Computed values

[r²SCAN+rVV10] amorphous Al2O3 surface bearing 7.2 OH groups per nm², 2,2,6,6-tetramethyl-3,5-heptanedione (enol) adsorbed, A = 2.22 nm² per cell (remark: one patch of a glass that a learned potential made; the slab has a lower form): shortest adsorbate–surface O–Al distance (O of the adsorbate, Al of the surface) = 1.89 Å, shortest adsorbate–surface H–O distance (H of the adsorbate, O of the surface) = 1.75 Å, shortest adsorbate–surface O–H distance (O of the adsorbate, H of the surface) = 1.95 Å, net Bader charge of the adsorbed molecule = -0.02 e